DFT results

compound & symmetry & functional & net spin moment [Bohr magnetons per atom] & expt. \\
\hline
Ni3Co & #123 & DFT (r2SCAN) & 1.00 & Ni3Co (Fm-3m): saturation moment per atom 0.9 μB (extrapolated to 0 K and infinite field, magnetic induction) \\
CsGdMo2O8 & P2/c & DFT (r2SCAN) & 0.00 & - \\
lindgrenite (Cu3Mo2O10H2) & - & r2SCAN+U & 0.06 & - \\
MoKFr2F6 & #225 & r2SCAN+U & 0.30 & - \\
FeCrTa2 & #123 & DFT (r2SCAN) & 0.00 & - \\
CoVP & #11 & DFT (r2SCAN) & 0.00 & - \\
Ag3ReBr2F6 & C2/m & DFT (r2SCAN) & 0.00 & - \\
LaNiRhSbAs & P4/nmm & DFT (r2SCAN) & 0.05 & - \\
FeBiLaBaO6 & #8 & r2SCAN+U & 0.41 & - \\
VPb2Cl6 & #148 & r2SCAN+U+rVV10 & 0.00 & - \\
C6H12CuN2O8 & Fdd2 & r2SCAN+rVV10 & 0.03 & - \\
Ga2ZnMg3Y2Gd & #38 & DFT (r2SCAN) & 0.00 & - \\
VHgBr3 & #2 & r2SCAN+U+rVV10 & 0.40 & - \\
V2CrPtN & P4/mmm & DFT (r2SCAN) & 0.00 & - \\
CrMn2Se6 & #12 & r2SCAN+rVV10 & 0.92 & - \\
AlAu3V & #2 & DFT (r2SCAN) & 0.00 & - \\